First-principles data

* LaPtSbO6 in P312, +1.6% biaxial strain in the (0001) plane: MACE-MPA-0 (machine-learned potential) energy relative to the unstrained cell 4.744 meV/atom, mean in-plane stress, positive in tension 3.339 GPa
* Mg4Cu3In in P4/mmm: DFT-PBEsol lowest optical phonon at the zone centre (negative if imaginary) 48.39 cm⁻¹